Calculated properties

- 3C-SiC (F-43m) with V on 3.12% of the Si sites (1.5×10²¹ cm⁻³), periodic array of neutral dopants, at the undoped r2SCAN lattice, site symmetry -42m, no spin-orbit coupling: LAK on r²SCAN geometries (remark: not checked against measurements; another form is close in energy, and other methods may prefer it) calculated average energy of the lowest in-gap majority-spin V d state, referenced to the valence band maximum 1.27 eV, calculated bottom of the lowest majority-spin V d level in the gap (above the valence band edge) 1.19 eV, calculated upper edge of the lowest majority-spin V d impurity band in the gap above the valence band edge 1.34 eV, filling of the lowest spin-majority V d state in the bandgap 100 %, share on V of the lowest majority-spin V d level in the gap 82 %
- SnO2:V (P42/mnm, 4.17% of the Sn sublattice, [V] = 1.1×10²¹ cm⁻³), without spin-orbit coupling, periodic arrangement of neutral dopant atoms, undoped bulk r2SCAN cell dimensions: TASK on r²SCAN geometries (remark: not checked against measurements) calculated average energy of the lowest in-gap majority-spin V d state, referenced to the valence band maximum 1.20 eV, calculated bottom of the lowest majority-spin V d level in the gap (above the valence band edge) 1.19 eV, calculated upper edge of the lowest majority-spin V d impurity band in the gap above the valence band edge 1.20 eV, filling of the lowest spin-majority V d state in the bandgap 100 %, share on V of the lowest majority-spin V d level in the gap 84 %